Simulation summary

amorphous SiO2 with 4.1 OH per nm², reaction O-H* + ZnEt2 → O-ZnEt* + C2H6 (ZnEt2 = diethylzinc) at a full inhibitor layer of (dimethylamino)trimethylsilane (bound by SiMe3(NMe2) + H* → SiC3H9* + C2H7N; 2.8 per nm²), 1.45 nm² cell, gas at 10 Pa by transition-state theory on ωB97M-V//r2SCAN+rVV10 (remark: not checked against measurements; one patch of a glass that a learned potential made; the slab has a lower form; with estimated vibrations) -> lg(r_net / s⁻¹) per site, competing pathways excluded, T = 150 °C -6.9, lg(r_net / s⁻¹) per site, competing pathways excluded, T = 250 °C -5.9, lg(r_net / s⁻¹) per site, competing pathways excluded, T = 350 °C -5.2